DFT results

formula, system, method, remark, "log10 reaction rate (s⁻¹ per free site, from the gas, 1 Torr, 100 °C)", "log10 reaction rate (s⁻¹ per free site, from the gas, 1 Torr, 200 °C)", "log10 reaction rate (s⁻¹ per free site, from the gas, 1 Torr, 300 °C)", "log10 reaction rate (s⁻¹ per free site, from the gas, 1 Torr, 400 °C)", "log10 k for the surface reaction of the adsorbed reactant (k in s⁻¹, 100 °C)", "log10 k for the surface reaction of the adsorbed reactant (k in s⁻¹, 200 °C)"
α-cristobalite SiO2(101) with 4.9 single silanols per nm², "reaction O-AlMe(OiPr)* + N2H4 → O-Al(OiPr)(NHNH2)* + CH4 (co-reactant's ligand exchange; following O-H* + AlMe2(OiPr) → O-AlMe(OiPr)* + CH4; the grafted Al is bonded to one O and one OH of the surface), 1.63 nm² cell", transition-state theory on rev-vdW-DF2//r2SCAN+rVV10, r2SCAN+rVV10 missed its lab check on barriers, -5.3, -4.0, -3.0, -2.3, -5.1, -1.4